First-principles data

| Compound | Case | Functional | Remark | BE(In 3d5/2) relative to E_vac of the surface prior to adsorption (single-line experimental calibration) [eV] |
|---|---|---|---|---|
| clean In0.5Ga0.5As(110) | surface In atom (bonded to 3 As, and to Cl of the adsorbate; 0.3 Å below the adsorbate-free surface's top heavy atom) beside reacted Cl2 (split into Cl (on In) and Cl (on As)), coverage = 0.69/nm2 | HSE06 ΔSCF on r2SCAN+rVV10 geometries | its lab check passed, but had no case like this; the alloy is an ordered stand-in; its calibration, in a metal, may not carry over; other products may be lower | 449.14 |
| clean InP(110) | surface In atom (bonded to 3 P, and to N of the adsorbate; 0.5 Å below the adsorbate-free surface's top heavy atom) beside intact adsorbed NH3, coverage = 0.68/nm2 | HSE06 ΔSCF on r2SCAN+rVV10 geometries | its lab check passed, but had no case like this; its calibration, in a metal, may not carry over | 449.22 |
| α-cristobalite SiO2(101) with 4.9 single silanols per nm² | In atom (in C6H18ClInSbSi2; bonded to Cl and Sb, and to 2 O of the surface) of the adsorbed product of the step O-InCl2* + Sb(SiMe3)3 → O-InCl(Sb(SiMe3)2)* + SiMe3Cl (earlier: InCl3 monomer binds at O-H and loses Cl as HCl), coverage 0.61 per nm² | r2SCAN ΔSCF on r2SCAN+rVV10 geometries | its lab check passed, but had no case like this; its calibration, in a metal, may not carry over; the product may have lower forms; less sure, as electrons probably drifted into a level that the hole pulls down | 450.79 |
| adsorbate-free In2O3(111) in the bixbyite structure | surface In atom (bonded to 5 O, and to O of the adsorbate; 1.2 Å below the adsorbate-free surface's top heavy atom; one of 2 alike) beside intact adsorbed hexafluoroacetylacetone (enol), coverage = 0.56/nm2 | r2SCAN ΔSCF on r2SCAN+rVV10 geometries | its lab check passed, but had no case like this; its calibration, in a metal, may not carry over | 449.51 |
| hydroxylated α-Al2O3(0001) surface with 15.3 bridging OH groups per nm² | In atom (in CH3In; bonded to C, and to 3 O of the surface) of the adsorbed product of the step O-H* + O-InMe2* → (O)2InMe* + CH4 (earlier: InMe3 binds at O-H and loses Me as CH4), coverage = 0.73/nm2 | r2SCAN ΔSCF on r2SCAN+rVV10 geometries | its lab check passed, but had no case like this; its calibration, in a metal, may not carry over; the product may have lower forms | 448.58 |
| amorphous InGaZnO4 surface with OH at an areal density of 6.9 nm⁻² | surface In atom (bonded to 4 O, and to O of the adsorbate; 0.7 Å below the adsorbate-free surface's top heavy atom) beside the adsorbed product of the step O-In(acac)2* + H2O → O-In(OH)(acac)* + Hacac (earlier: In(acac)3 binds at O-H and loses acac as Hacac), coverage = 0.86/nm2 | PBEsol ΔSCF on r2SCAN+rVV10 geometries | its lab check passed, but had no case like this; one small patch, and a learned potential made the glass; the surface is metastable, as it has a lower form; its calibration, in a metal, may not carry over; the product may have lower forms | 448.94 |